rev-vdW-DF2//r2SCAN+rVV10 predicts that the reaction O-H* + Mo(C6H6)2 → O-Mo(C6H6)(C6H6·H)* at a full inhibitor layer of (dimethylamino)trimethylsilane (bound by SiMe3(NMe2) + H* → SiC3H9* + C2H7N; 2.8 per nm²), less one molecule per cell, on amorphous SiO2 with 4.1 OH per nm² (1.45 nm² cell) (remark: not checked against measurements; one patch of a glass that a learned potential made; the slab has a lower form) has a reaction barrier from the adsorbed state of 2.21 eV.